Computed values

rhombohedral Pb7S4Se3 [R-3m] | SevenNet-0 (machine-learned potential) | VRH shear modulus G 21.16 GPa | Young's modulus (Voigt–Reuss–Hill average) 55.03 GPa | elastic stiffness constant C11 73.28 GPa | elastic stiffness constant C12 27.58 GPa | elastic stiffness constant C13 37.55 GPa | elastic stiffness constant C33 61.82 GPa
wurtzite InSb | revPBE (remark: doubtful) | VRH shear modulus G 17.57 GPa | Young's modulus (Voigt–Reuss–Hill average) 45.01 GPa | elastic stiffness constant C11 58.83 GPa | elastic stiffness constant C12 26.97 GPa | elastic stiffness constant C13 16.06 GPa | elastic stiffness constant C33 72.21 GPa [observed: InSb (zincblende, F-43m): shear modulus = 24.2 GPa (isotropic polycrystal average), Young's modulus = 61.9 GPa (isotropic polycrystal average)]
rhombohedral Li2Ni3Ga [R-3m] | PET-OMat-S (machine-learned potential) | VRH shear modulus G 48.12 GPa | Young's modulus (Voigt–Reuss–Hill average) 123.6 GPa | elastic stiffness constant C11 162.0 GPa | elastic stiffness constant C12 62.47 GPa | elastic stiffness constant C13 56.91 GPa | elastic stiffness constant C33 184.2 GPa
trigonal TlAlPAs [P3m1] | MACE-MPA-0 (machine-learned potential) | VRH shear modulus G 23.01 GPa | Young's modulus (Voigt–Reuss–Hill average) 61.65 GPa | elastic stiffness constant C11 98.72 GPa | elastic stiffness constant C12 50.19 GPa | elastic stiffness constant C13 42.79 GPa | elastic stiffness constant C33 106.9 GPa
monoclinic ScLaO3 [C2/c] | MACE-MPA-0 (machine-learned potential) | VRH shear modulus G 72.77 GPa | Young's modulus (Voigt–Reuss–Hill average) 186.0 GPa | isotropic Poisson ratio (VRH) 0.278 | polycrystalline longitudinal sound velocity 6.458 km/s | transverse elastic wave velocity in the polycrystal 3.580 km/s | Debye temperature from elastic wave velocities 497.9 K
monoclinic InScAl2O6 [P21/c] | MACE-MPA-0 (machine-learned potential) | VRH shear modulus G 59.62 GPa | Young's modulus (Voigt–Reuss–Hill average) 154.6 GPa
monoclinic WMo2N3 [Cm] | PET-OMAD-S (machine-learned potential) | VRH shear modulus G 205.1 GPa | Young's modulus (Voigt–Reuss–Hill average) 515.9 GPa | energy relative to the C2/m ordering with 50% unlike pairs 1.073 meV atom⁻¹ | isotropic Poisson ratio (VRH) 0.258 | polycrystalline longitudinal sound velocity 7.313 km/s | transverse elastic wave velocity in the polycrystal 4.179 km/s
cubic KCdF3 [Pm-3m], constrained to the KZnF3 lattice | r2SCAN | VRH shear modulus G 31.64 GPa | Young's modulus (Voigt–Reuss–Hill average) 89.97 GPa | elastic stiffness constant C11 374.0 GPa | elastic stiffness constant C12 100.3 GPa | elastic stiffness constant C44 3.82 GPa